DFT results

compound & space group & system & functional & remark & surface energy per unit area [J/m2] \\
\hline
Al4Ni3Pt(100) surface & I4/mmm & 8.2 Å slab & BEEF-vdW & doubtful: it includes the strain energy of another functional's geometry & 1.5 \\
CuTa5W4(101) surface & P4/mmm & 12.6 Å slab & PET-OMAD-S (machine-learned potential) & - & 3.4 \\
Hf5Zn(110) surface & P4/mmm & 4.4 Å slab & PBEsol & - & 1.7 \\
InZnZr4(110) surface & C2/m & 10.9 Å slab & MACE-MPA-0 (machine-learned potential) & - & 1.5 \\
Ge2SeTe(11-20) surface & R3m & 4.1 Å slab & r²SCAN & - & 0.2 \\
Au2CuMg3Y3(10-10) surface & P-62m & 13.0 Å slab & PBEsol & - & 1.3 \\
Ga2In2IrSr(001) surface & Pmma & 7.3 Å slab & PET-OMat-S (machine-learned potential) & - & 0.6 \\
Lu2O5Zr(001) surface & Cmcm & 5.4 Å slab & PBEsol & - & 1.5 \\
Sc3Si2Zn4(10-10) surface & P-62m & 22.2 Å slab & LDA & doubtful: it includes the strain energy of another functional's geometry & 2.0 \\
Pt2SnY2(100) surface & P4/mbm & 7.6 Å slab & r²SCAN & - & 1.5 \\
AuHfN(100) surface & I4/mmm & 7.7 Å slab & r²SCAN & - & 1.6 \\
SnZr2(001) surface & Pnma & 18.2 Å slab & PBEsol & - & 1.9 \\
Pt3Si4Zr2(110) surface & Cmce & 5.1 Å slab & SevenNet-l3i5 (machine-learned potential) & - & 1.3 \\
Ag2InY3(101) surface & P4/mmm & 3.4 Å slab & r²SCAN & - & 1.2 \\
Al2CuPd6(001) surface & Fmmm & 12.1 Å slab & r²SCAN & - & 1.6 \\
Al3Cu8(100) surface & C2/m & 11.9 Å slab & vdW-DF3-opt2 & doubtful: it includes the strain energy of another functional's geometry & 2.0 \\
PtRh2(001) surface & I4/mmm & 11.5 Å slab & rev-vdW-DF2 & doubtful: it includes the strain energy of another functional's geometry & 3.0 \\
C2TiV(11-20) surface & P6_3/mmc & 4.5 Å slab & SevenNet-l3i5 (machine-learned potential) & - & 2.7 \\
As2BaIr(100) surface & Cmcm & 11.5 Å slab & HSE06 & doubtful: it includes the strain energy of another functional's geometry & 0.9 \\
Pd4RhSc5(110) surface & P4/mmm & 9.2 Å slab & r2SCAN+SOC & doubtful: it includes the strain energy of another functional's geometry & 1.3 \\
Al3Hf3IrSi2(10-10) surface & P-62m & 11.3 Å slab & r²SCAN & - & 1.6 \\
Al5RhRu4(110) surface & P4/m & 9.4 Å slab & HISS & doubtful: it includes the strain energy of another functional's geometry & 3.0 \\
C54 titanium digermanide(010) surface & Fddd & 8.5 Å slab & r²SCAN & - & 1.3 \\
CsRbZn2P2 & P-3m1 & (11-20) surface, 6.1 Å film & HISS & doubtful: it includes the strain energy of another functional's geometry & 0.4 \\
BiGe2HfO8(100) surface & I-4m2 & 6.8 Å slab & r²SCAN & - & 0.8 \\
MgTe4Y2(010) surface & C2/m & 6.4 Å slab & LDA & doubtful: it includes the strain energy of another functional's geometry & 0.7 \\
SeTi3(100) surface & I-4 & 10.1 Å slab & r2SCAN+SOC & - & 1.8 \\
cadmium diarsenide(100) surface & Pna2_1 & 10.3 Å slab & PBEsol+D3(BJ) & doubtful: it includes the strain energy of another functional's geometry & 0.5 \\
Ag2HgSe4Si(100) surface & I-42m & 8.8 Å slab & HSE06 & - & 0.4 \\
CaY3 & P-6m2 & (11-20) surface, 7.2 Å film & TM & doubtful: it includes the strain energy of another functional's geometry & 1.1 \\
SnGeSeTe & Cc & (010) surface, 8.4 Å film & PBEsol & - & 0.3 \\
CoCuSn4(101) surface & P4/mmm & 10.8 Å slab & r²SCAN & doubtful: the cells may be in different spin or electronic states, so their differences needn't come from the stated change & 0.6 \\